{"compound": "gas-phase reaction Ga(dmap)3 + H2O → Ga(OH)(dmap)2 + Hdmap", "system": "dmap: 1-dimethylamino-2-propoxo", "method": "transition-state theory on PBE0-D3(BJ)", "remark": "not checked against measurements; the barrier from the reactants' complex may be much higher", "common logarithm of the pseudo-unimolecular rate constant in s⁻¹ at 200 °C with the co-reactant at 100 Pa": -0.5, "common logarithm of the pseudo-unimolecular rate constant in s⁻¹ at 300 °C with the co-reactant at 100 Pa": -0.1, "common logarithm of the pseudo-unimolecular rate constant in s⁻¹ at 400 °C with the co-reactant at 100 Pa": 0.1}
{"compound": "gas-phase reaction MoOCl3 + H2 → Mo(O)HCl2 + HCl", "method": "transition-state theory on PBE0-D3(BJ)", "remark": "not checked against measurements", "common logarithm of the pseudo-unimolecular rate constant in s⁻¹ at 200 °C with the co-reactant at 100 Pa": -6.3, "common logarithm of the pseudo-unimolecular rate constant in s⁻¹ at 300 °C with the co-reactant at 100 Pa": -4.5, "common logarithm of the pseudo-unimolecular rate constant in s⁻¹ at 400 °C with the co-reactant at 100 Pa": -3.2}